## cubic TiW(110) [bcc (110)]/zircon-type hafnium silicate (101) interface
r2SCAN+rVV10 results
remark: this method failed a lab check: work of separation
work of separation W_sep: 1.93 J m⁻²

## Hf5Ge3 on germanium(111)
r²SCAN results
interface energy: 0.94 J m⁻²

## Pm-3m YAg(100) on Pnma PrScO3(101)
r2SCAN+rVV10 with HSE06 band edges results
remark: this method failed a lab check: a barrier's change between two metals on one substrate; 4f levels left out
Φ_Bn: 1.42 eV
Φ_Bp: 4.64 eV

## trigonal BaMg2Bi2(10-11) on wurtz-stannite copper zinc silicon sulfide (010)
r2SCAN+rVV10 with HSE06 band edges results
valence band lineup (BaMg2Bi2 measured from Cu2ZnSiS4): 2.08 eV
conduction band lineup (BaMg2Bi2 measured from Cu2ZnSiS4): -0.05 eV